Crystal  Space group  Theory  ΔH$_f$ [eV per atom]
Ta1 W2  I4/mmm, no. 139  PET-MAD-S 1.6 (machine-learned potential)  -0.08
Sc6 Te2 V1  P$\bar{6}$2m, no. 189  MACE-MPA-0 (machine-learned potential)  -0.52